DFT results

orthorhombic Cu2GeSSe2 [Cmc21, orthorhombic] was studied in HSE06 hybrid DFT, where its energy of formation equals -0.36 eV/atom.
monoclinic MoPt10W [C2/m, monoclinic] was studied in TPSS (remark: doubtful: it includes the strain energy of another functional's geometry), where its energy of formation equals -0.20 eV/atom.
tetragonal Cd2CsP2Rb [P4mm, tetragonal] was studied in GGA-PBEsol, where its energy of formation equals -0.35 eV/atom.
Within HSE06 hybrid DFT, ScZn2 [P-62m] (remark: doubtful: it includes the strain energy of another functional's geometry) is found to have an energy of formation of -0.36 eV/atom.
Within optB88-vdW, ZrSn3SSe7 [P3m1] is found to have an energy of formation of -0.60 eV/atom.
Within r2SCAN meta-GGA, tetragonal AuCaSr2 [P4mm, tetragonal] is found to have an energy of formation of -0.40 eV/atom.
Within WC, monoclinic Cd2Se3TeZn2 [C2, monoclinic] (remark: doubtful: it includes the strain energy of another functional's geometry) is found to have an energy of formation of -0.54 eV/atom.
Within GGA-PBEsol, AlGa3S4 [C2] is found to have an energy of formation of -0.65 eV/atom.
Within HSE06 hybrid DFT, tetragonal AuBaSnZn2 [I4mm, tetragonal] (remark: doubtful: it includes the strain energy of another functional's geometry) is found to have an energy of formation of -0.47 eV/atom.
Within LAK, hexagonal C2PSnTa4 [P-6m2, hexagonal] is found to have an energy of formation of -0.53 eV/atom.
trigonal C2HfSi [P3m1, trigonal] was studied in BLYP (remark: doubtful: it includes the strain energy of another functional's geometry), where its energy of formation equals -0.22 eV/atom.
orthorhombic CMoN2Nb3 [Immm, orthorhombic] was studied in r2SCAN meta-GGA, where its energy of formation equals -0.85 eV/atom.
Within r2SCAN-L, TaNbTi2C2 [P3m1] (remark: doubtful: it includes the strain energy of another functional's geometry) is found to have an energy of formation of -0.65 eV/atom.
Within r2SCAN+D3(BJ), hexagonal BrHISc [P63mc, hexagonal] is found to have an energy of formation of -1.49 eV/atom.
monoclinic Al3GePt4 [Pm, monoclinic] was studied in HSE06 hybrid DFT (remark: doubtful: it relaxed to a cell whose proportions differ from the given one's by over 8%), where its energy of formation equals -1.00 eV/atom.
tetragonal CdLuZnZr [I4/mmm, tetragonal] was studied in r2SCAN meta-GGA, where its energy of formation equals -0.23 eV/atom.